Computed values

crystal & space group & case & functional & remark & result \\
\hline
rhombohedral Na2CaBe2F8 & R-3m, No. 166 & - & mBJ & doubtful & mean electron effective mass 7.89 m_e \\
rhombohedral Sc5CuSe6S2 & R3m, No. 160 & -0.5% biaxial strain parallel to (0001) & HSE06 hybrid DFT & - & lattice constant a 7.708 Å; lattice constant c 19.14 Å; density 4.180 g/cm³; mean distance to the nearest neighbour 2.505 Å; shortest distance from Sc to its first shell of neighbours 2.459 Å; longest distance from Sc to its first shell of neighbours 2.745 Å \\
rhombohedral BiNi2GaO6 & R3, No. 146 & - & MACE-MPA-0 (machine-learned potential) & - & volume 11 Å³/atom \\
hexagonal ScGaO3 & P63/mmc, No. 194 & - & MACE-MPA-0 (machine-learned potential) & - & formation energy -2.6 eV/atom \\
tetragonal CaFe2C2 & I4/mmm, No. 139 & at p = 2 GPa & PET-OMat-S (machine-learned potential) & - & volume 12 Å³/atom \\
rhombohedral Zn4Hg3Se3Te4 & R3m, No. 160 & +1% biaxial strain parallel to (0001) & SevenNet-0 (machine-learned potential) & - & volume 30 Å³/atom \\
V2Se3SH2 & R3m & - & PET-OMAD-S+D3(BJ) (machine-learned potential) & doubtful: it relaxed to a cell whose proportions differ from the given one's by over 8% & bulk modulus 76 GPa \\
monoclinic Ru4PtNi & Cm, No. 8 & Cm site ordering, fraction of unlike pairs = 50% & r2SCAN meta-GGA & - & volume 13 Å³/atom \\